Computed values

We ran r2SCAN+rVV10 on wz-Zn0.67Mg0.33O with Sc and compensating vacancies on 8.33% and 4.17% of the cation lattice sites, respectively (stress-free, one quasi-random Zn26Mg16Sc4O48 cell) (remark: this method missed its lab check) and found that its optical permittivity perpendicular to c is 3.57 and its optical permittivity along c is 3.66.
When AlN (wurtzite), Ga content 4.17% and Gd content 4.17% of cation sites (stress-free, one quasi-random Al44Ga2Gd2N48 cell) is calculated with r2SCAN+rVV10 (remark: this method missed its lab check), the optical permittivity perpendicular to c is 4.41 and the optical permittivity along c is 4.57.
When GaN (wurtzite), Ca content 4.17% and Sn content 4.17% of cation sites (stress-free, one quasi-random Ga44Ca2Sn2N48 cell) is calculated with r2SCAN+rVV10 (remark: this method missed its lab check), the optical permittivity perpendicular to c is 5.53 and the optical permittivity along c is 5.69.
When wz-Zn0.67Mg0.33O with Ti and compensating vacancies on 4.17% and 4.17% of the cation lattice sites, respectively (stress-free, one quasi-random Zn28Mg16Ti2O48 cell) is calculated with LDA (remark: the same calculation in r2SCAN+rVV10 missed its lab check), the optical permittivity perpendicular to c is 3.93 and the optical permittivity along c is 4.09.
We ran PBEsol on GaN (wurtzite), Mg content 16.7% and Sn content 16.7% of cation sites (stress-free, one quasi-random Ga32Mg8Sn8N48 cell) (remark: the same calculation in r2SCAN+rVV10 missed its lab check) and found that its optical permittivity perpendicular to c is 6.42 and its optical permittivity along c is 6.68.
When wurtzite Zn0.67Mg0.33O with Na on 8.33% of the cation sites and compensating vacancies on 4.17% of the O sites (stress-free, one quasi-random Zn28Mg16Na4O46 cell) is calculated with LDA (remark: the same calculation in r2SCAN+rVV10 missed its lab check), the optical permittivity perpendicular to c is 3.92 and the optical permittivity along c is 4.00.
We ran r2SCAN on wurtzite ZnO with Mn on 4.17% of the cation sites (stress-free, one quasi-random Zn46Mn2O48 cell) (remark: the same calculation in r2SCAN+rVV10 missed its lab check; the gap is narrow, which makes responses unsure) and found that its optical permittivity perpendicular to c is 4.56 and its optical permittivity along c is 4.60.
When ZnO (wurtzite), Na content 8.33% and Sc content 8.33% of cation sites (stress-free, one quasi-random Zn40Na4Sc4O48 cell) is calculated with PBEsol (remark: the same calculation in r2SCAN+rVV10 missed its lab check), the optical permittivity perpendicular to c is 4.70 and the optical permittivity along c is 4.76.